Computed values

ordered Hf0.25Zr0.75S2 in No. 6, substitutional Y on the Zr site (site 1 of 3), 1 out of 6
functional: SCAN
remark: doubtful: it includes the strain energy of another functional's geometry
substitution energy E_sub: 0.32 eV

Cd3CuTh8 in No. 89, substitutional Ga on the Cd site (site 3 of 3), 1 out of 6
functional: PBEsol
substitution energy E_sub: -0.92 eV

ordered Sn0.125Si0.875 in No. 215, substitutional Ga on the Si site (next to 4 Si), 1 out of 28
functional: WC
remark: doubtful: it includes the strain energy of another functional's geometry
substitution energy E_sub: 0.30 eV

cadmium diarsenide in No. 98, substitutional Ga on the Cd site, 1 out of 8
functional: r2SCAN
substitution energy E_sub: 0.55 eV

trichromium silicide in No. 223, substitutional Ga on the Si site, 1 out of 8
functional: PBE
remark: doubtful: it includes the strain energy of another functional's geometry
substitution energy E_sub: 1.22 eV

ordered W0.5Mo0.5STe in No. 156, substitutional Ta on the W site, 1 out of 4
functional: PBE
remark: doubtful: it includes the strain energy of another functional's geometry
substitution energy E_sub: -0.93 eV

HgTe in P3221, As substituting for Te, 1 in 12
functional: PET-OMAD-S (machine-learned potential)
substitution energy E_sub: 0.70 eV

ordered ScTe0.5Se0.5 in No. 156, substitutional S on the Te site (site 2 of 3), 1 out of 9
functional: PET-OMat-S (machine-learned potential)
remark: doubtful: it includes the strain energy of another functional's geometry
substitution energy E_sub: -1.41 eV

W3S5Se in Cm, Ta substituting for W (next to 5 S and 1 Se), 1 in 9
functional: PBE+D3(BJ)
substitution energy E_sub: -0.77 eV

CaCu5-type Ni5Y, substitutional Hf on the Y site, 1 out of 6
functional: PET-OMat-S (machine-learned potential)
substitution energy E_sub: 0.21 eV

ordered Sc0.25In0.25Al0.5N in No. 82, substitutional Sn on the In site, 1 out of 4
functional: PET-OMat-S (machine-learned potential)
substitution energy E_sub: 0.40 eV

Na9PSb2 in No. 12, substitutional Te on the Sb site, 1 out of 4
functional: PBE
remark: doubtful: it includes the strain energy of another functional's geometry
substitution energy E_sub: -0.38 eV